Calculated properties

compound	space group	system	method	remark	classical energy barrier to non-radiative electron capture by the defect in charge state +1 [eV]
BaMo3O10	#14	Mn replacing Mo (Mn_Mo), at (0.35, 0.63, 0.41) on a 4e lattice site	r2SCAN with HSE06 band edges	further charges may be stable	0.31